DFT results

| compound | case | theory | remark | energy of the pre-reaction complex relative to the gas-phase molecule and the bare glass [eV] |
|---|---|---|---|---|
| amorphous phase of Hf2Si2O5N2 | reaction Hf-O + NH3 → Hf-NH2 + H-O of one molecule with one Hf-O bond, at one 2.33 Å bond taken as typical, where the attacked hafnium bonds to 5 O and 2 N and the departing oxygen to 1 Si and 2 Hf, making angles of 87° and 108° with the bond | rev-vdW-DF2 on r²SCAN+rVV10 geometries | not checked against measurements; a learned potential made the glass; other bonds change too; the search is unsure in glasses with a metal | 0.45 |
| amorphous ZnSnO3 | reaction Zn-O + NH3 → Zn-NH2 + H-O of one molecule with one Zn-O bond, at one 1.96 Å bond picked for a low product, with the attacked Zn bonded to 4 O, and the leaving O to 3 Zn and 1 Sn at angles of 98°, 109° and 148° to the bond | r²SCAN on r²SCAN+rVV10 geometries | not checked against measurements; a learned potential made the glass; other bonds change too; the search is unsure in glasses with a metal; includes a lasting rearrangement of the glass | 0.85 |